Within PBEsol+D3(BJ), Al2Te5 (I4/m, No. 87) is found to have an energy of formation of -0.26 eV/atom. Within SevenNet-0 (machine-learned potential), HfPtZn (P-62m) is found to have an energy of formation of -0.84 eV/atom. LaCO3F (P-62m, No. 189) was studied in r2SCAN, where its energy of formation equals -2.97 eV/atom. ZnAl2O4 spinel (Fd-3m, No. 227) was studied in MACE-MPA-0 (machine-learned potential), where its energy of formation equals -2.78 eV/atom. Measurements on it find a formation enthalpy of -2071.1 kJ/mol, or -3.0665 eV/atom (cubic, 298 K). Within PET-OMat-S (machine-learned potential), Y5InSe4 (I4/m, No. 87) is found to have an energy of formation of -1.51 eV/atom. Within r2SCAN+rVV10, MnPtS4 (P2/m, No. 10) is found to have an energy of formation of -0.66 eV/atom. Within SevenNet-l3i5 (machine-learned potential), MgSn4Se5 (C2/m, No. 12) is found to have an energy of formation of -0.57 eV/atom. AlZn2SbO6 (R3, No. 146) was studied in HSE06, where its energy of formation equals -1.91 eV/atom. AgAu3Hg4S4 (P-1, No. 2) was studied in PBEsol, where its energy of formation equals -0.09 eV/atom. Within PBEsol, CdZn5Te6 (Cm, No. 8) is found to have an energy of formation of -0.38 eV/atom. Within HSE06, ordered Sr2Al1.5Ga1.5 (Amm2, No. 38) is found to have an energy of formation of -0.35 eV/atom. Within r2SCAN, V2S3 (R-3c, No. 167) is found to have an energy of formation of -1.08 eV/atom.